{"compound": "Co", "space_group": "P63/mmc", "system": "randomly placed interstitial C atoms, 3.1 per 100 lattice sites, begun with parallel moments", "method": "DFT (PBEsol)", "smallest nearest-neighbour separation between carbon atoms [Å]": 2.57, "minimum interatomic distance r_min for C-Co pairs [Å]": 1.80, "smallest nearest-neighbour separation between cobalt atoms [Å]": 2.32}
{"compound": "Ta₄₅Al₃₀C₂₅ as a non-crystalline solid", "system": "melt-quench model", "method": "DFT (PBEsol)", "remark": "some light atoms bonded to each other; a learned potential made the glass", "minimum C–C pair distance r_min [Å]": 1.47, "separation of the closest C–Al pair [Å]": 1.91, "separation of the closest C–Ta pair [Å]": 2.01, "minimum Al–Al pair distance r_min [Å]": 2.49, "separation of the closest Al–Ta pair [Å]": 2.55, "minimum Ta–Ta pair distance r_min [Å]": 2.65}
{"compound": "AlNi", "space_group": "Pm3̄m", "system": "carbon atoms inserted at random interstitial positions, 2.8 per 100 lattice sites, initial site selected by a machine-learning potential", "method": "DFT (PBEsol)", "remark": "the interstitials may not be on their most stable site; many interstitials left their starting site", "smallest nearest-neighbour separation between carbon atoms [Å]": 3.39, "minimum interatomic distance r_min for C-Al pairs [Å]": 2.01, "minimum interatomic distance r_min for C-Ni pairs [Å]": 1.80, "smallest nearest-neighbour separation between aluminum atoms [Å]": 2.76, "minimum interatomic distance r_min for Al-Ni pairs [Å]": 2.31, "smallest nearest-neighbour separation between nickel atoms [Å]": 2.50}